Calculated properties

According to rev-vdW-DF2, the reaction NO* → N* + O* on Al/Cu-terminated η2-CuAl(001) (axes b < c < a) has a length of the breaking N-O bond in the transition state of 1.84 angstrom, an abs(ν_imag) at the TS, rigid slab of 454 1/cm, a net atomic Bader charges summed over the adsorbate in the transition state of -2.48 e and a ΔZPE‡ (forward) of -0.03 eV.